Simulation summary

PBEsol run on ScAlO3 (R3m) finished: ΘD (elastic) = 765.7 K
PBEsol run on ordered Sn0.75Ge0.25O2 (C2/m, no. 12), (010)-plane biaxial strain: +1.5% finished: hole effective mass (harmonic mean over directions) = 1.473 m₀, strain energy Es = 4.254 meV/atom, average of the two in-plane principal stresses (tension taken as positive) = 4.208 GPa
r2SCAN run on CdZnTe2 (P3m1) finished: hole effective mass (harmonic mean over directions) = 0.250 m₀
PBE run on AgSn2 (P6/mmm, no. 191), at p = 6 GPa finished: cell volume per atom = 22.7 Å^3/atom
PBE run on ordered InP0.5Sb0.5 (P4/mmm, no. 123), same cell size and shape as In2AsSb finished: DOS near EF (about ±0.2 eV) = 0.603 states/eV per atom, mean Fermi velocity ⟨vF⟩ = 7.220 10⁵ m/s
PBE run on B2 MnAu (Pm-3m, no. 221), (111)-plane biaxial strain: -1.5% finished: cell volume per atom = 16.1 Å^3/atom
PBE run on Co21Ga2C6 (Fm-3m, no. 225) finished: ΔHf = 0.04 eV per atom
PBE run on FeNi2 (Cmmm, no. 65), (100) plane strained biaxially by +1.5%, remaining dimensions unchanged finished: mean nearest-neighbour distance = 2.517 Å, minimum first-shell distance around Fe = 2.514 Å, maximum first-shell Fe–neighbour separation r_max = 2.571 Å